Simulation summary

rev-vdW-DF2 run on Br_Si defect at a site 2.1 Å beneath the Ru/Si-terminated (110) surface of CsCl-structured RuSi (remark: this method missed its lab check on pure metals) finished: substitutional formation energy E_f (μ_Br from gaseous HBr minus 1/2 H₂, μ_Si from bulk solid Si) = 4.52 eV, impurity segregation energy, E(this site) − E(same site type 4.2 Å deep) = -0.20 eV
r2SCAN+rVV10 on rescaled rev-vdW-DF2 geometries run on single I_Co defect in the first atomic layer of CoSi₂(110) (Co/Si termination), optimized geometry has I off its nominal site (remark: the same calculation in rev-vdW-DF2 missed its lab check on pure metals) finished: E_sub (I from HI(g) − ½ H₂(g), Co to FM bulk Co) = -0.29 eV, impurity segregation energy, E(this site) − E(same site type 3.8 Å deep) = -5.45 eV